Calculated properties

gas-phase dissociation MnCp(CO)(PF3) → MnCp(PF3) + CO by PBE0-D3(BJ)//ωB97X-D3(BJ) (remark: not checked against measurements; a ground state's spin is unsure) → BDE(0 K) 1.23 eV
reaction SnCl$_3$(NSi$_2$H$_6$)(g) → SnCl$_3$(g) + NSi$_2$H$_6$(g) by CCSD(T)//ωB97X-D3(BJ) (remark: not checked against measurements) → BDE(0 K) 3.50 eV
gas-phase dissociation AuMe3(PMe3) → AuMe2(PMe3) + CH3 by CCSD(T)//ωB97X-D3(BJ) (remark: not checked against measurements) → BDE(0 K) 2.50 eV
gas-phase dissociation Fe(C2Me2)(CO)4 → Fe(CO)4 + MeC≡CMe, C2Me2: 2-butyne by r2SCAN-D4//ωB97X-D3(BJ) (remark: not checked against measurements; the double hybrid and the other functionals disagree; a ground state's spin is unsure) → BDE(0 K) 1.27 eV
gas-phase dissociation Hf(NHtBu)(OMe)3 → Hf(OMe)3 + NHtBu by r2SCAN-D4//ωB97X-D3(BJ) (remark: not checked against measurements) → BDE(0 K) 4.06 eV
gas-phase dissociation Y(NMe2)2(OH) → Y(NMe2)2 + OH by ωB97M-V//ωB97X-D3(BJ) (remark: not checked against measurements) → BDE(0 K) 5.44 eV
gas-phase dissociation Ni(OH)(dmap) → Ni(dmap) + OH, dmap: 1-dimethylamino-2-propoxo by ωB97M-V//ωB97X-D3(BJ) (remark: not checked against measurements) → BDE(0 K) 4.14 eV
the gas-phase dissociation WCl5(NiPr2) → WCl4(NiPr2) + Cl by PBE0-D3(BJ)//ωB97X-D3(BJ) (remark: not checked against measurements) → BDE(0 K) 1.89 eV
reaction TeH(NiPr$_2$)(g) → TeH(g) + NiPr$_2$(g) by B2GP-PLYP-D3(BJ)//ωB97X-D3(BJ) (remark: not checked against measurements) → BDE(0 K) 1.64 eV
gas-phase dissociation Hf(NH2)3(NMe2) → Hf(NH2)3 + NMe2 by CCSD(T)//ωB97X-D3(BJ) (remark: not checked against measurements) → BDE(0 K) 4.09 eV
gas-phase dissociation LaCl2(OEt) → LaCl(OEt) + Cl by CCSD(T)//ωB97X-D3(BJ) (remark: not checked against measurements) → BDE(0 K) 5.26 eV
reaction VCl$_3$(NCO)(g) → VCl$_3$(g) + NCO(g) by CCSD(T)//ωB97X-D3(BJ) (remark: not checked against measurements; some of this molecule's thresholds have a large triples correction) → BDE(0 K) 3.44 eV
gas-phase dissociation VEt4 → VEt3 + C2H5 by r2SCAN-D4//ωB97X-D3(BJ) (remark: not checked against measurements) → BDE(0 K) 1.97 eV
gas-phase dissociation SeMe(tBu) → SeMe + tBu by ωB97M-V//ωB97X-D3(BJ) (remark: not checked against measurements) → BDE(0 K) 2.43 eV
the gas-phase dissociation Hf(iPr)Cl3 → HfCl3 + iPr by CCSD(T)//ωB97X-D3(BJ) (remark: not checked against measurements) → BDE(0 K) 3.05 eV
gas-phase dissociation La(NH2)(OiPr)2 → La(NH2)(OiPr) + OiPr by B2GP-PLYP-D3(BJ)//ωB97X-D3(BJ) (remark: not checked against measurements) → BDE(0 K) 4.78 eV
the gas-phase dissociation BF3(PMe3) → BF3 + PMe3 by CCSD(T)//ωB97X-D3(BJ) (remark: not checked against measurements) → BDE(0 K) 0.62 eV
gas-phase dissociation V(NtBu)Cl3 → VCl3 + NtBu by B2GP-PLYP-D3(BJ)//ωB97X-D3(BJ) (remark: not checked against measurements; the double hybrid and the other functionals disagree) → BDE(0 K) 5.24 eV
gas-phase dissociation Co(vtms)(CO)2(NO) → Co(vtms)(CO)2 + NO, vtms: vinyltrimethylsilane by B2GP-PLYP-D3(BJ)//ωB97X-D3(BJ) (remark: not checked against measurements; spin-contaminated) → BDE(0 K) 1.14 eV
the gas-phase dissociation SbH2(OtBu) → SbH2 + OtBu by PBE0-D3(BJ)//ωB97X-D3(BJ) (remark: not checked against measurements) → BDE(0 K) 2.58 eV
gas-phase dissociation Mg(SiMe3)Cl → MgCl + SiMe3 by r2SCAN-D4//ωB97X-D3(BJ) (remark: not checked against measurements) → BDE(0 K) 2.18 eV
gas-phase dissociation Pd(NH2)(hfac) → Pd(hfac) + NH2, hfac: hexafluoroacetylacetonato by r2SCAN-D4//ωB97X-D3(BJ) (remark: not checked against measurements) → BDE(0 K) 2.25 eV
gas-phase dissociation SiMe3(CF3) → SiMe2(CF3) + CH3 by CCSD(T)//ωB97X-D3(BJ) (remark: not checked against measurements) → BDE(0 K) 4.01 eV
gas-phase dissociation Mn(OH)(Me-amd) → Mn(Me-amd) + OH, Me-amd: N,N'-dimethylacetamidinato by PBE0-D3(BJ)//ωB97X-D3(BJ) (remark: not checked against measurements) → BDE(0 K) 4.29 eV
the gas-phase dissociation LaCp2Br → LaCp2 + Br by r2SCAN-D4//ωB97X-D3(BJ) (remark: not checked against measurements) → BDE(0 K) 4.71 eV
gas-phase dissociation SiF3(hmds) → SiF2(hmds) + F, hmds: bis(trimethylsilyl)amido by ωB97M-V//ωB97X-D3(BJ) (remark: not checked against measurements) → BDE(0 K) 7.09 eV
gas-phase dissociation SbCl2(NEt2) → SbCl2 + NEt2 by r2SCAN-D4//ωB97X-D3(BJ) (remark: not checked against measurements) → BDE(0 K) 2.15 eV
gas-phase dissociation Mo(NtBu)Cl → MoCl + NtBu by CCSD(T)//ωB97X-D3(BJ) (remark: not checked against measurements; some of this molecule's thresholds have a large triples correction) → BDE(0 K) 4.98 eV
gas-phase dissociation BCl2(iPr-amd) → BCl(iPr-amd) + Cl, iPr-amd: N,N'-diisopropylacetamidinato by ωB97M-V//ωB97X-D3(BJ) (remark: not checked against measurements) → BDE(0 K) 4.53 eV
the gas-phase dissociation Se(NH2)(NEt2) → Se(NH2) + NEt2 by PBE0-D3(BJ)//ωB97X-D3(BJ) (remark: not checked against measurements) → BDE(0 K) 1.83 eV
gas-phase dissociation MgCl(OtBu) → Mg(OtBu) + Cl by CCSD(T)//ωB97X-D3(BJ) (remark: not checked against measurements) → BDE(0 K) 4.79 eV
the gas-phase dissociation Si(OH)(OMe)3 → Si(OMe)3 + OH by CCSD(T)//ωB97X-D3(BJ) (remark: not checked against measurements) → BDE(0 K) 5.94 eV